Within vdW-DF3-opt2, PtAu$_{4}$Ag$_{4}$ (#139) is found to have a DOS within ~0.2 eV of E$_{F}$ of 0.287 states/eV per atom.